First-principles data

1. HfSnPt2S8 (P2/m): rev-vdW-DF2 hole eff. mass (directional harmonic avg.) 0.714 m_e
2. Ga2SnTe (I-42d): r2SCAN (remark: doubtful: the gap is so narrow that the bands may be inverted) hole eff. mass (directional harmonic avg.) 0.054 m_e
3. Cd2ZnC10N4O8H14Cl4 (P-1): PBEsol (remark: doubtful) hole eff. mass (directional harmonic avg.) 4.143 m_e
4. LiCdInSe3 (Cm), biaxially strained by +1% in the (010) plane: PBEsol+D3(BJ) (remark: doubtful) hole eff. mass (directional harmonic avg.) 0.386 m_e
5. Cs2CdTiO4 (I-4): PBEsol (remark: doubtful) hole eff. mass (directional harmonic avg.) 2.536 m_e
6. Tl2SnSeTe (P21/m): BLYP hole eff. mass (directional harmonic avg.) 0.235 m_e
7. orthorhombic tridymite (SiO2) (C2221): PBEsol (remark: doubtful) hole eff. mass (directional harmonic avg.) 2.374 m_e
8. Cs2CdClI3 (Immm): r2SCAN (remark: doubtful) hole eff. mass (directional harmonic avg.) 1.473 m_e